We ran RPBE ΔSCF on r2SCAN+rVV10 geometries on a surface Mo atom (bonded to 2 O and 10 Mo, and to O of the adsorbate; 1.1 Å below the adsorbate-free surface's top heavy atom; one of 2 alike) beside reacted H2O2 (split into 2 × OH (on Mo)) on Mo(110) surface with a 1/2 ML (2×1) oxygen overlayer in threefold sites (adsorbed at a surface density of 0.89 × 10¹⁴ per cm²) (remark: other products may be lower) and found that its BE(Mo 3d5/2) relative to the Fermi edge with single-line experimental calibration is 228.36 eV and its binding energy offset of the molybdenum 3d5/2 photoemission peak from the substrate's own peak is 0.46 eV.